Q: What does transition-state theory on PBEsol with r2SCAN+rVV10's prefactor give for one Ir adatom on the Cu(111) surface biaxially compressed by 3% (remark: not checked against measurements)?
A: The hopping rate per path in the easiest direction at 25 °C is 3e+10 s⁻¹ and the hopping rate per path in the easiest direction at 100 °C is 6.9e+10 s⁻¹.

Q: What does transition-state theory on r2SCAN+rVV10 give for a single Ru adatom on two layers of pseudomorphic Ir on Ru(0001) (remark: not checked against measurements; the program warned about an electronic state; functionals disagree on its spin; the added element's arrangement is assumed)?
A: The hopping rate per path in the easiest direction at 25 °C is 2e+07 s⁻¹, the hopping rate per path in the easiest direction at 100 °C is 2.1e+08 s⁻¹, the hopping rate per path in the easiest direction at 250 °C is 3.2e+09 s⁻¹ and the hopping rate per path in the easiest direction at 400 °C is 1.4e+10 s⁻¹.